NdZn3 (Pnma) by DFT-r2SCAN -> temperature coefficient of resistivity at 300 K 0.35 % per K, resistivity ρ at T = 77 K 15 uOhm cm, lowest 8 nm nanowire resistivity among the three axes at 300 K 89 uOhm cm, current-weighted carrier mean free path ℓ (300 K) 2.8 nm, Drude momentum relaxation time at 300 K 5.9 fs, electronic contribution to the thermal conductivity at 300 K (Wiedemann–Franz law) 9.7 W/m-K